Computed values

La3Pd3In2Sn (Amm2) | r2SCAN | ε′(633 nm) 1.7 | ε″(633 nm) 19
Y5Au2Bi (I4/mcm) | r2SCAN | Drude plasma energy ħΩ_p 2.04 eV | r.m.s. Fermi speed 2.17 ×10⁵ m/s | figure of merit ρ0λ 28.2 ×10⁻¹⁶ Ω m² | minimum plasma frequency 1.85 eV | largest intraband plasma frequency 2.37 eV | ρ × λ (best axis) 22.7 ×10⁻¹⁶ Ω m²
AgMg5O6 (C2/m) | r2SCAN | computed VBM–CBM gap 0.82 eV
TlAlTe2 (I4/mcm) | r2SCAN+rVV10 | formation enthalpy -0.55 eV atom⁻¹
lanthanum oxyorthosilicate (P21/c) | r2SCAN | C44 67.8 GPa | C55 64.7 GPa | C66 60.6 GPa | C15 -7.9 GPa | C25 16.2 GPa | C35 -1.4 GPa
SrNi4As2 (Cmmm) | r2SCAN | ε″ (interband, 0.5 eV) 45 | ε″ (interband, 0.75 eV) 34 | ε″ (interband, 1 eV) 27 | ε″ (interband, 1.25 eV) 23 | ε″ (interband, 1.5 eV) 19 | ε″ (interband, 2 eV) 15
Ta3Cr3N (Fd-3m) | r2SCAN | Drude plasma energy ħΩ_p 1.67 eV | r.m.s. Fermi speed 1.49 ×10⁵ m/s | figure of merit ρ0λ 31.1 ×10⁻¹⁶ Ω m² | transport spin polarisation -10 %
La2MgPd3Ge4 (P-4m2) | r2SCAN | density of states at the Fermi level 0.39 per eV per atom
Mg2Ni3Si2 (Pmma) | r2SCAN | average volume per atom 14.1 A^3/atom
Co8Au (I4/mmm) | r2SCAN | average volume per atom 11.6 A^3/atom
NiCo5O12 (P-1) | r2SCAN+U+rVV10 | average volume per atom 9.8 A^3/atom
Tl3Ac2UTe6 (C2/m) | r2SCAN+rVV10 | effective mass mn* for electrons 2° away from the a axis 0.45 m_0 | electron effective mass along b 0.73 m_0 | me* (2° from c*) 1.4 m_0
CaBiUO2 (I4mm) | r2SCAN | average volume per atom 20.7 A^3/atom
La4Pd3Zn (Pmm2) | r2SCAN | n(La 5d) per atom summed over filled states 2.2 | centre of gravity of the occupied La 5d states with respect to the Fermi energy -1.89 eV | n(La 4f) per atom summed over filled states 0.2 | centre of gravity of the occupied La 4f states with respect to the Fermi energy -1.92 eV | n(Pd 4d) per atom summed over filled states 9.2 | centre of gravity of the occupied Pd 4d states with respect to the Fermi energy -3.35 eV
TbCu(SO4)(OH)3 (Pnma) | r2SCAN | effective density of states in the valence band at room temperature 1.7e+20 per cm³ | separation of the two highest valence bands in the VBM spin channel 0.00 eV | energy separation between the spin-up and spin-down valence-band maxima 0.34 eV
SrZn3 (Pnma) | r2SCAN | ε′(633 nm) -12 | ε″(633 nm) 14
RbNbO(P2O7) (P21/c) | r2SCAN with spin–orbit coupling | VB spin splitting 0.00 meV | valence-band spin-splitting coefficient α 0.00 eV Å | conduction-band spin splitting 0.00 meV | SOC-induced spin-splitting parameter α (conduction band) 0.00 eV Å
CeRhSi (Pnma) | r2SCAN | magnetization M 0.00 μB per atom
Li3Ni(CO3)(PO4) (P21/m) | r2SCAN+U shifted to the HSE06 gap | nb(589 nm) 1.60 | RI at 589 nm (vibration direction 23° from a) 1.66 | refractive index at 589 nm at 17° to the c axis 1.70
Ta2Ru5Rh (Pbam) | r2SCAN | density of states at the Fermi level 0.99 per eV per atom
Ba3Ni3Ga8 (Immm) | r2SCAN | optical absorption per unit volume of a small spherical particle in water between 400 and 700 nm 18 μm²/μm³ | optical absorption per unit volume of a small spherical particle in water between 700 and 1350 nm 5.5 μm²/μm³
SrCu2S2 (I41/amd) | r2SCAN | average volume per atom 22.1 A^3/atom
Ti2RhCu (P4/mmm) | r2SCAN | computed VBM–CBM gap 0.00 eV
CuZn2F6 (P21/c) | r2SCAN | average volume per atom 12.1 A^3/atom